Simulation summary

trigonal Hg2 S3 Sn1 (space group P-3m1), on the lattice of Cd2SnS3 / HSE06 / calculated band gap: 0.00 eV
trigonal Al2 Lu1 O6 Y1 (space group P-3m1), -1.2% biaxial strain in the (0001) plane / r2SCAN / calculated band gap: 4.55 eV
monoclinic Ge1 In2 O8 Zn3 (space group Cm) / HSE06@PBE / calculated band gap: 2.63 eV
trigonal Hf1 O6 Sn1 Zr1 (space group P3m1), at 5 GPa / PBE / calculated band gap: 2.66 eV
Al5As2Sb3 (space group I-4m2), +1% biaxial strain in the (001) plane / HSE06 / calculated band gap: 1.46 eV
orthorhombic Cu6 Ti1 W1 (space group Pmm2) / r2SCAN / calculated band gap: 0.00 eV
tetragonal Al2 As4 B1 Ga1 (space group P-42m) / HSE06@PBE / calculated band gap: 1.17 eV
orthorhombic Au1 Bi1 H4 (space group Cmmm) / vdW-DF-cx / calculated band gap: 0.00 eV